Computed values

compound; space group; system; functional; remark; ¹⁷⁷Hf isotropic hyperfine parameter a_iso [MHz]; dipolar ¹⁷⁷Hf hyperfine coupling constant T (A∥ = a_iso + 2T) [MHz]
HfO₂; No. 29; lanthanum substituting for hafnium adjacent to tantalum substituting for hafnium, charge +1, spin 1/2, about C1 symmetry, nucleus: Hf with 7 O at 2.02 to 2.24 Å, 2.09 Å from the atom with the most spin; PBEsol on HSE06 geometries; "a lower, rearranged state exists; the electron may be partly the host's own; the isotropic part lacks core polarization"; -17.1; -0.73